Simulation summary

optB88-vdW//rev-vdW-DF2 run on OC(O)CCO on the (100) surface of iridium (remark: the same calculation in rev-vdW-DF2 missed its lab check) finished: formation energy w.r.t. H2O(g) + CH4(g) + H2(g) = 4.37 eV
HISS run on regular Zn atom (as a self-trapping site) near the interface of amorphous HfO2 on amorphous InGaZn4O7, at a depth of 4.4 Å in amorphous InGaZn4O7 from interface 2, 4-fold coordinated by O (remark: one site in one model; shallow levels aren't counted) finished: stable charge state q for any E_F in the a-InGaZn4O7 gap = 0.00 e
r²SCAN+rVV10 with PBEsol's Born charges and ε∞ run on H-doped perovskite BaZrO3 (2 interstitial H, 1 Ba-site vacancy in 8 formula units), lowest-energy arrangement found, fully relaxed cell, space group Pmm2, pseudocubic a ≤ b ≤ c, monodomain at 0 K, strain held fixed (remark: this method missed its lab check) finished: mean static relative permittivity = 36.0, static k-value in the a direction = 39.1, b-axis static dielectric constant = 33.3, static dielectric constant along c = 35.7
DD-PBE0 on HSE06 geometries run on rutile (titania), Pt at the Ti position (PtTi), charge +1, spin 1/2, about C1 symmetry, nucleus: Pt with 6 O at 1.90 to 1.99 Å, part of the defect, 1.9 Å from the atom with the most spin (remark: transition-metal guests' couplings missed their lab check; much of the isotropic part may be the PAW potential's error; the orbital term is left out, and may be large) finished: average of the three principal values of the ¹⁹⁵Pt hyperfine tensor = -515 MHz
RPBE run on N solute atom at the [001] symmetric tilt Σ5 (310) grain boundary in face-centred cubic Au, 1 solute atom per 0.54 nm² (remark: the same calculation in r2SCAN missed its lab check) finished: solute binding energy at the most stable site relative to an interstitial site in bulk Au, negative if bound = -0.64 eV
r²SCAN+rVV10 run on a-InGaZnO4 with 6.9 surface OH sites per nm², band of the O-H stretch of hydrogen-bonded OH bonded to two Zn (one mode per cell) at the reacting site after the step O-H* + O-ZnEt* → (O)2Zn* + C2H6 (earlier: ZnEt2 binds at O-H and loses Et as C2H6), 1.2 nm² surface cell (remark: such values missed their lab check in r2SCAN+rVV10; one small patch, and a learned potential made the glass; the product may have lower forms) finished: vibrational frequency in the harmonic approximation = 3663 cm-1, harmonic wavenumber with deuterium substituted for hydrogen = 2667 cm-1
HSE06-D3(BJ) on r²SCAN+rVV10 geometries run on bilayer of H-MoSeTe (Te-Mo-Se from the bottom) on H-MoSeTe (Se-Mo-Te from the bottom) midway between AbA BcB and AbA CaC stacking, sites labeled bottom to top, uppercase for anions and lowercase for cations (remark: not checked against measurements; sensitive to the layer spacing, which this method didn't relax) finished: total energy relative to the AbA BcB configuration = 34.23 meV per unit cell
harmonic transition-state theory on RPBE//rev-vdW-DF2 run on HCHO* dissociation to HCO* + H* on O/Ru(0001) with 11.8 O atoms/nm², supercell area of 1.02 nm² (remark: the barrier may be too high, as the path starts above the reactants' lowest state; any barrier to entering the layer is left out) finished: log₁₀ of the reaction probability per gas-surface collision at 300 °C, without blocking by the layer = -13.5
PBEsol on rescaled r²SCAN geometries run on added argon atom in amorphous Ti37Al27C36, average over simulation cells, zero-point energy not included (remark: not checked against measurements; a saddle's energy may be too low, if the glass itself settled; an unconverged hop may be higher; leaves out a cell with no converged saddle; for H in metallic glasses such barriers are mostly above the measured ones; a learned potential made the glass) finished: solution energy plus diffusion barrier per atom, from Ar gas = 6.42 eV
BEEF-vdW on rev-vdW-DF2 geometries run on bare Cu(100), ordered monolayer of the alcohol C4H10O (R-OH → RO* + ½ H2, R = butyl), 5.26 molecules per nm², 2 per cell (remark: not checked against measurements) finished: energy of reaction per attached molecule starting from the unfunctionalised substrate and the gas (negative if downhill) = -0.29 eV, bare-substrate work function = 4.74 eV
r²SCAN with a full core hole run on amorphous 2:3:1 indium-gallium-zinc oxide, O atom (neighbours Ga at 1.82 Å (which has 5 O), Ga at 1.86 Å (5 O), In at 2.07 Å (5 O); 3.01 Å from the defect) at an O vacancy (charge 0; the missing O was bonded to 1 In and 2 Ga; nearest metals Ga at 1.6 Å, Ga at 1.6 Å, In at 2.3 Å, Ga at 3.5 Å and Ga at 3.8 Å) (remark: such values missed their lab check; a learned potential made the glass) finished: O K-edge onset energy relative to that of the same atom in the defect-free cell = -0.78 eV, centre-of-gravity shift of the O K-edge absorption spectrum with respect to the same atom in the defect-free cell = -0.07 eV
GGA-PBEsol run on Al2Se2Te monolayer, α-In2Se3 structure, selenium-aluminum-tellurium-aluminum-selenium from the bottom, in a form that is polar, but stacked as AbBaC, on the polar form's lattice (remark: not checked against measurements; the gap closes away from the polar form, so it's sensitive to the k-mesh) finished: energy relative to the polar phase = -11.55 meV per 5-atom cell
ωB97X-D3(BJ) run on gas-phase protolysis Ir(acac)(cod) + (CH3)3CNH2 → Ir((CH3)3CNH)(cod) + Hacac, Hacac: acetylacetone (enol), acac: acetylacetonate, cod: 1,5-cyclooctadiene finished: reaction entropy change ΔS at 298 K and a pressure of 1 bar = 14.4 J/(mol K), ZPE correction to ΔH_rxn = -5.8 kJ mol⁻¹
r²SCAN-D4/SMD//B3LYP-D4 run on HF2⁻-mediated Ge–O bond scission in the GeO2 model cluster Ge(OH)3-OGe(OH)3 in water, 1 additional explicit water molecule(s), etchant 1 mol/L, associative pathway (remark: this method missed its lab check; the change with temperature is unreliable; with so few waters the barrier may be far off) finished: log10 of the Eyring rate constant per bond (s⁻¹) at 80 °C and 1 M etchant = 9.7
RPBE on r²SCAN geometries run on VN (P-6m2), Li on V's site, rich limits set by the pure elements or spontaneous vacancies, ignoring other compounds (remark: not checked against measurements) finished: dissolution energy of Li from bulk Li (V-rich) = 2.66 eV, dissolution energy of Li from bulk Li (N-rich) = 0.71 eV
RPBE run on migration of oxygen in the plane of the coincidence interface between Ir(111) and the Ti-terminated (111) face of TiN, 16:13 lattice match, 13.9° rotation, strains of 0.8% and 0.8% in TiN (remark: the same calculation in r2SCAN missed its lab check; an idealized interface; metastable, as the host can rebuild around the defect) finished: total activation energy for diffusion along [-101] = 1.43 eV, total activation energy for diffusion along [1-21] = 1.43 eV, activation energy difference relative to bulk diffusion, along the easiest direction = -1.20 eV, effective boundary activation energy with segregation, Q_gb + E_seg, minus the bulk activation energy (lowest-Q direction) = -4.11 eV